GGA-PBE predicts that B32 CdLi has an average volume per atom of 19.1 Å^3/atom.
PBE+D3(BJ) gives GaInSSe (R3m, No. 160) an average volume per atom of 25.3 Å^3/atom.
PET-OMat-S (machine-learned potential) predicts that CoScTeSe (P3m1, No. 156) has an average volume per atom of 21.0 Å^3/atom.
LDA gives AlGa2InP4 (Pm, No. 6) an average volume per atom of 21.0 Å^3/atom.
GGA-PBE gives Nb2WMo2 (I4/mmm) an average volume per atom of 16.7 Å^3/atom.
PET-MAD-S 1.6 (machine-learned potential) predicts that InScN2 (C2/m, No. 12) has an average volume per atom of 11.9 Å^3/atom.
PET-OMAD-S (machine-learned potential) predicts that GaInAlPSb2 (C2221, No. 20) has an average volume per atom of 27.4 Å^3/atom.
MACE-MPA-0 (machine-learned potential) predicts that HZO (Pc, No. 7) has an average volume per atom of 11.5 Å^3/atom.
GGA-PBEsol predicts that MgNiO2 (P4/mmm) has an average volume per atom of 8.9 Å^3/atom.
SevenNet-0 (machine-learned potential) predicts that RbCsSb2O6 (Fm-3m, No. 225) has an average volume per atom of 14.2 Å^3/atom.
PET-MAD-S 1.6+D3(BJ) (machine-learned potential) predicts that VAlC2 (R3m, No. 160) has an average volume per atom of 11.6 Å^3/atom.
r²SCAN gives BiCuSeO (P4/nmm) an average volume per atom of 17.3 Å^3/atom.